Calculated properties

gaseous BHF2, name: difluoroborane by binary-encounter-Bethe (BEB) theory on G0W0 levels//ωB97X-D3(BJ) (remark: not checked against measurements) → total electron-impact ionization cross section at 15 eV 0.0189 Å², total electron-impact ionization cross section at 20 eV 0.478 Å², total electron-impact ionization cross section at 30 eV 1.81 Å², total electron-impact ionization cross section at 50 eV 3.25 Å², total electron-impact ionization cross section at 70 eV 3.85 Å², total electron-impact ionization cross section at 100 eV 4.12 Å²
gaseous SiCl3(OCH2CF3), name: trichloro(2,2,2-trifluoroethoxy)silane by binary-encounter-Bethe (BEB) theory on G0W0 levels//ωB97X-D3(BJ) (remark: not checked against measurements) → total electron-impact ionization cross section at 15 eV 1.25 Å², total electron-impact ionization cross section at 20 eV 5.07 Å², total electron-impact ionization cross section at 30 eV 11.6 Å², total electron-impact ionization cross section at 50 eV 18.0 Å², total electron-impact ionization cross section at 70 eV 19.9 Å², total electron-impact ionization cross section at 100 eV 20.0 Å²
gaseous SeF4, name: selenium tetrafluoride by binary-encounter-Bethe (BEB) theory on G0W0 levels//ωB97X-D3(BJ) (remark: not checked against measurements) → total electron-impact ionization cross section at 15 eV 0.0735 Å², total electron-impact ionization cross section at 20 eV 1.05 Å², total electron-impact ionization cross section at 30 eV 3.44 Å², total electron-impact ionization cross section at 50 eV 6.12 Å², total electron-impact ionization cross section at 70 eV 7.27 Å², total electron-impact ionization cross section at 100 eV 7.80 Å²
gaseous SnFCl3, name: trichlorofluorotin by binary-encounter-Bethe (BEB) theory on G0W0 levels//ωB97X-D3(BJ) (remark: not checked against measurements) → total electron-impact ionization cross section at 15 eV 1.11 Å², total electron-impact ionization cross section at 20 eV 4.32 Å², total electron-impact ionization cross section at 30 eV 8.84 Å², total electron-impact ionization cross section at 50 eV 12.7 Å², total electron-impact ionization cross section at 70 eV 13.5 Å², total electron-impact ionization cross section at 100 eV 13.2 Å²
gaseous ZrF4(OMe2), name: (dimethyl ether)tetrafluorozirconium by binary-encounter-Bethe (BEB) theory on G0W0 levels//ωB97X-D3(BJ) (remark: not checked against measurements) → total electron-impact ionization cross section at 15 eV 0.348 Å², total electron-impact ionization cross section at 20 eV 3.10 Å², total electron-impact ionization cross section at 30 eV 8.02 Å², total electron-impact ionization cross section at 50 eV 13.1 Å², total electron-impact ionization cross section at 70 eV 15.1 Å², total electron-impact ionization cross section at 100 eV 15.8 Å²